Computed values

ωB97M-V//ωB97X-D3(BJ) predicts that the gas-phase ion-pair formation e⁻ + AlH2(SiMe3) → AlH2⁻ + SiMe3⁺ + e⁻ (remark: not checked against measurements) has a 0 K thermochemical limit for the reaction of 7.92 eV.